DFT results

1. Zr4IrSi4 [#12]: the RPA on formation and cohesion (on PBEsol's orbitals) (remark: from hcp Zr) RPA-calculated E_form -1.00 eV atom⁻¹
2. CsCr5Te2Se6 [#12]: DFT (r2SCAN) density ρ 5.51 g cm⁻³, energy above the convex hull of competing phases 4 meV atom⁻¹, cohesive energy (E_coh) 3.57 eV atom⁻¹